Calculated properties

crystal & symmetry & system & theory & calculated band gap E$_{g}$ [eV] & experiment \\
\hline
zinc-blende BP & F-43m & at 5 GPa & DFT (PBEsol) & 1.1 & BP (F-43m) at ambient pressure: band gap 2.0 eV (298 K) \\
AlYScN$_{3}$ & P3m1 & - & PW91 & 0.3 & - \\
fluorite CaF$_{2}$ & - & - & r2SCAN meta-GGA & 8.1 & band gap 12.0 eV (298 K) \\
BeK$_{4}$P$_{2}$ & R$\bar{3}$m & - & HSE06@PBE & 1.9 & - \\
tetragonal BaO$_{2}$ & - & P = 5 GPa & DFT-LDA & 1.9 & - \\
Zn2STe & R3m & - & r2SCAN+rVV10 & 0.8 & ZnS0.5Te0.5 (alloy): band gap 2.36 eV \\
NbHfC$_{2}$ & I4$_{1}$/amd & keeping the HfZrC$_{2}$ lattice & DFT (PBEsol) & 0.0 & - \\
cubic Li$_{2}$S & - & P = 10 GPa & GLLB-SC & 5.5 & - \\